Crystal; Symmetry; Case; Method; Remark; Result; experiment
Ba3Mg4La; P4/mmm; Ca substituting for La, 1 in 4; r2SCAN; -; "lattice constant a 4.247 Å; lattice constant c 17.34 Å; mean distance from the doped site to its 8 nearest neighbours 3.455 Å; change in volume per atom 0.258 %"; -
ScSb3Se4Te2; Pm, monoclinic; -; HSE06+D3; -; "lattice constant a 7.076 Å; lattice constant b 4.033 Å; lattice constant c 10.16 Å; density 5.782 g/cm³; mean distance to the nearest neighbour 2.774 Å; β of the conventional cell 103.6 °"; -
β-aluminum titanate; Cmcm, orthorhombic; In_Al center, 1 in 12; HSE06; -; "lattice constant a 3.599 Å; lattice constant b 9.460 Å; lattice constant c 9.776 Å; mean distance from the doped site to its 6 nearest neighbours 2.115 Å; change in volume per atom 2.972 %"; -
ZnNi4; R-3m, rhombohedral; -; PBEsol; -; "lattice constant a 2.496 Å; lattice constant c 30.09 Å"; -
ThSi2-type yttrium disilicide; -; Pd_Si center, 1 in 20; r2SCAN; -; "lattice constant a 4.069 Å; lattice constant c 13.91 Å; mean distance from the doped site to its 3 nearest neighbours 2.306 Å; change in volume per atom 0.121 %"; -
Sn2NiF6; -; sheet; r2SCAN; -; "lattice constant a 5.861 Å; height between the outermost atoms 1.755 Å"; -
L12 Fe3Pt; Pm-3m; -; r2SCAN; -; lattice constant a 3.743 Å; a = 3.727 Å (Cu3Au type (L1_2))
ordered CdSnAs1.5Sb0.5; C2, monoclinic; P_As center (site 1 of 2), 1 in 12; r2SCAN; -; "lattice constant a 13.64 Å; lattice constant b 6.237 Å; lattice constant c 6.264 Å; mean distance from the doped site to its 4 nearest neighbours 2.565 Å; change in volume per atom -0.657 %"; -
Ge2N2O; Cm, monoclinic; Ta_Ge center, 1 in 12; r2SCAN; -; "lattice constant a 5.814 Å; lattice constant b 9.473 Å; lattice constant c 5.158 Å; mean distance from the doped site to its 4 nearest neighbours 1.957 Å; change in volume per atom 2.894 %"; -
Li7TaO6; R3; Mn substituting for Li (site 1 of 3), 1 in 14; r2SCAN; -; "lattice constant a 5.509 Å; lattice constant c 14.87 Å; mean distance from the doped site to its 3 nearest neighbours 2.171 Å; change in volume per atom 1.750 %"; -
TlK; P6_3/mmc, hexagonal; Pb_Tl center (site 1 of 2), 1 in 16; r2SCAN; -; "lattice constant a 5.402 Å; mean distance from the doped site to its 3 nearest neighbours 3.181 Å"; -
NbTiSc2Ge2; P-4m2, tetragonal; Y_Sc center, 1 in 8; r2SCAN; -; "lattice constant a 3.926 Å; lattice constant c 7.406 Å; mean distance from the doped site to its 5 nearest neighbours 2.895 Å; change in volume per atom 1.629 %"; -
ordered GeS0.5Se0.5; -; two-dimensional crystal; PBEsol; -; "lattice constant a 4.030 Å; lattice constant b 7.691 Å; height between the outermost atoms 2.659 Å"; -
ScOF; P41212; Se substituting for O, 1 in 16; HSE06; -; "lattice constant a 4.941 Å; lattice constant c 6.414 Å; mean distance from the doped site to its 3 nearest neighbours 2.516 Å; change in volume per atom 3.018 %"; -
diniobium carbide; P-3m1, trigonal; -; r2SCAN; -; "lattice constant a 3.133 Å; lattice constant c 4.981 Å"; a = 3.122, c = 4.964 Å (Mo2C type)
GaInBAs3; P1, triclinic; Zn_Ga center (site 2 of 2), 1 in 4; r2SCAN; -; "lattice constant a 3.785 Å; lattice constant b 6.880 Å; lattice constant c 10.31 Å; mean distance from the doped site to its 4 nearest neighbours 2.420 Å; change in volume per atom -1.132 %"; -
Ga2InAs3; Pmm2, orthorhombic; Si_Ga center (site 2 of 3), 1 in 8; r2SCAN; -; "lattice constant a 4.105 Å; lattice constant b 12.46 Å; lattice constant c 5.808 Å; mean distance from the doped site to its 4 nearest neighbours 2.417 Å; change in volume per atom 0.778 %"; -
Mg2MoPd9; P4/mmm; In substituting for Mg, 1 in 8; r2SCAN; -; "lattice constant a 3.908 Å; lattice constant c 11.90 Å; mean distance from the doped site to its 12 nearest neighbours 2.818 Å; change in volume per atom 0.450 %"; -
HgCd6Te7; P1, triclinic; Sb_Te center (site 1 of 7), 1 in 14; r2SCAN; -; "lattice constant a 4.588 Å; lattice constant b 8.038 Å; lattice constant c 14.02 Å; mean distance from the doped site to its 4 nearest neighbours 2.776 Å; change in volume per atom -0.299 %"; -
CoFe6Ge; P4/mmm, tetragonal; Ir_Co center, 1 in 4; r2SCAN; -; "lattice constant a 4.090 Å; lattice constant c 5.757 Å; mean distance from the doped site to its 8 nearest neighbours 2.525 Å; change in volume per atom 1.458 %"; -
YCaO2Cl; C2/m, monoclinic; -; HSE06; -; "lattice constant a 12.12 Å; lattice constant b 3.979 Å; lattice constant c 7.950 Å"; -
zirconium silicate; I4_1/amd, tetragonal; Zn_Zr center, 1 in 6; r2SCAN; -; "lattice constant a 6.599 Å; lattice constant c 6.034 Å; mean distance from the doped site to its 8 nearest neighbours 2.262 Å; change in volume per atom -0.096 %"; -
GaZn2Ag; P4/mmm, tetragonal; Al_Zn center, 1 in 16; r2SCAN; -; "lattice constant a 3.447 Å; lattice constant c 5.342 Å; mean distance from the doped site to its 10 nearest neighbours 2.771 Å; change in volume per atom 0.452 %"; -
1T-hafnium diselenide; -; -; r2SCAN+rVV10; -; "lattice constant a 3.757 Å; lattice constant c 6.245 Å"; a = 3.742, c = 6.16 Å
NpPd2Si2; I4/mmm; Sb substituting for Si, 1 in 10; PBEsol; not the ground state; "lattice constant a 4.066 Å; lattice constant c 10.29 Å; mean distance from the doped site to its 5 nearest neighbours 2.616 Å; change in volume per atom 3.006 %"; -
dihafnium silicide; I4/mcm, tetragonal; Ni_Hf center, 6.25% Ni; r2SCAN; -; "lattice constant a 6.487 Å; lattice constant c 5.181 Å; mean distance from the doped site to its 15 nearest neighbours 3.127 Å; change in volume per atom -1.963 %"; -
CaIrO3; Cmcm; In substituting for Ir, 1 in 6; r2SCAN; -; "lattice constant a 3.172 Å; lattice constant b 9.892 Å; lattice constant c 7.332 Å; mean distance from the doped site to its 6 nearest neighbours 2.139 Å; change in volume per atom 2.175 %"; -
La4N2Se3; C2/c, monoclinic; -; r2SCAN; -; "lattice constant a 13.39 Å; lattice constant b 10.38 Å; lattice constant c 6.624 Å"; -
Ga2AlAs3; R3; Sn substituting for Al (site 1 of 2), 1 in 8; r2SCAN; -; "lattice constant a 6.965 Å; lattice constant c 19.84 Å; mean distance from the doped site to its 4 nearest neighbours 2.632 Å; change in volume per atom 1.578 %"; -
Al7P6Sb; R3, rhombohedral; Ge_P center (site 2 of 2), 1 in 24; r2SCAN; -; "lattice constant a 10.41 Å; lattice constant c 9.687 Å; mean distance from the doped site to its 4 nearest neighbours 2.452 Å; change in volume per atom 0.546 %"; -
Ca2Pd6Sb; C2/m; Co substituting for Pd (10-fold site), 1 in 24; r2SCAN; -; "lattice constant a 9.835 Å; lattice constant b 5.696 Å; lattice constant c 6.278 Å; mean distance from the doped site to its 10 nearest neighbours 2.778 Å; change in volume per atom -0.427 %"; -
VNbP; P31m, trigonal; -; r2SCAN; -; "lattice constant a 6.568 Å; lattice constant c 3.344 Å"; -